Calculated properties

HSE06 hybrid DFT run on h-BN, vacancy-H pair (V_B–H_i), at the measured lattice, charge -1, spin 1/2, about C2v symmetry, nucleus: B with 3 N at 1.44 to 1.45 Å, 3.78 Å from the atom with the most spin, mean of 2 alike finished: ¹¹B quadrupolar coupling constant CQ = 3.69 MHz, asymmetry parameter of the electric-field-gradient (EFG) tensor = 0.08, spin-up minus spin-down electron count in the atom's Voronoi cell = 0.004 electrons, s-orbital spin population in the atom's PAW sphere = 0.001 electrons, Np↑ − Np↓ in the atom's PAW sphere = 0.003 electrons